hexagonal GaN, lithium-iron pair (Li<sub>i</sub>–Fe<sub>Ga</sub>), charge +1, spin 5/2, about Cs symmetry, nucleus: N with 3 Ga at 1.94 to 1.95 Å and 1 Fe at 1.96 Å, 1.96 Å from the atom with the most spin, mean of 2 alike
functional: DD-PBE0 on HSE06 geometries
isotropic part of the nitrogen-14 hyperfine tensor: 4.72 MHz
dipolar hyperfine coupling T of ¹⁴N (A∥ = A<sub>iso</sub> + 2T): 1.03 MHz
¹⁴N nuclear quadrupole coupling constant: -0.71 MHz
N↑ − N↓ in the atom's Voronoi cell: 0.178 electrons